DFT results

- Mo2O5 (Cccm): HSE average altermagnetic spin splitting (HSE06) 0.289 eV
- GdCuO2 (R-3m): a test of r2SCAN's magnetic order (no splitting calculated) (remark: not an altermagnet) average altermagnetic spin splitting (HSE06) 0.000 eV
- tetragonal lead vanadium oxide PbV4O9 (P4/n): HSE average altermagnetic spin splitting (HSE06) 0.019 eV
- orthorhombic sodium nickel oxide NaNiO2 (Pna2_1): HSE average altermagnetic spin splitting (HSE06) 0.024 eV
- rock-salt NiO: a test of r2SCAN+U's magnetic order (no splitting calculated) average altermagnetic spin splitting (HSE06) 0.000 eV
- tetragonal strontium iron sulfide SrFe2S4 (I422): HSE average altermagnetic spin splitting (HSE06) 0.023 eV
- tetragonal chromium niobium tungsten oxide Cr2Nb3WO12 (I4_1md): a test of r2SCAN+U's magnetic order (no splitting calculated) average altermagnetic spin splitting (HSE06) 0.000 eV
- orthorhombic cesium chromium fluoride CsCr2F6 (Imma): a test of r2SCAN's magnetic order (no splitting calculated) (remark: not an altermagnet) average altermagnetic spin splitting (HSE06) 0.000 eV